[DFT (r2SCAN)] LaNaS2 (space group R3m), on the lattice of LaInS2: theoretical electronic band gap = 3.12 eV